crystal  space group  system  functional  remark  surface energy [J/m²]
monoclinic TlSeS(10-1) surface  C2, No. 5  -  r2SCAN+rVV10  -  0.3
hexagonal KSnSb(10-10) surface  P6_3mc, No. 186  -  r²SCAN  -  0.4
orthorhombic Ag3AsSe4(120) surface  Pmn2_1, No. 31  -  r²SCAN  perhaps lowered by a distortion  0.2
orthorhombic HfPdAl(010) surface  Amm2, No. 38  -  r²SCAN  -  1.8
monoclinic Ba5Ru2O9(O2)  C2/c, No. 15  (130) surface  r²SCAN  -  0.8
monoclinic Ag2Au2In(10-1) surface  C2/m, No. 12  -  r²SCAN  -  0.9
orthorhombic Na2PtSe2(021) surface  Cmc2_1, No. 36  -  r2SCAN+rVV10  -  0.5
orthorhombic SrO2(301) surface  Immm, No. 71  -  r²SCAN  -  0.5
monoclinic HfTi5N5(010) surface  C2/m, No. 12  -  r²SCAN  -  1.6
cubic Ca3LaSb3(310) surface  P2_13, No. 198  -  r2SCAN+rVV10  -  0.9
triclinic C22H4O2F8(100) surface  P-1, No. 2  -  r2SCAN+rVV10  -  0.2
tetragonal V3B2(221) surface  P4/mbm, No. 127  -  r²SCAN  -  3.9
cubic Li2AgSb(111) surface  F-43m, No. 216  -  r²SCAN  -  0.5
Hg2Ge2As3P  C2  (110) surface  r²SCAN  -  0.5
monoclinic Ba4FeNbO8(102) surface  P2_1/c, No. 14  -  r²SCAN  perhaps lowered by a distortion  0.6
CuRuO4  Pnc2  (010) surface  r²SCAN  -  0.8
tetragonal Pt7InSi2(116) surface  I4/mmm, No. 139  -  r²SCAN  -  1.6
columbite-type NiV2O6(010) surface  -  -  r2SCAN+U  -  0.7
orthorhombic Mn3Al2B2(010) surface  Cmmm, No. 65  -  r²SCAN  -  1.8
C15 LaOs2(311) surface  Fd-3m, No. 227  -  r²SCAN  -  1.6
half-Heusler TiRhSb(331) surface  -  -  r²SCAN  may be polar  1.9
orthorhombic BaCo5As3(021) surface  Cmcm, No. 63  -  r²SCAN  -  1.2
triclinic Ti2Ta3W(011) surface  P-1, No. 2  -  r²SCAN  -  2.6
tetragonal Sr2NiNbO6(110) surface  I4/m, No. 87  -  r²SCAN  -  1.4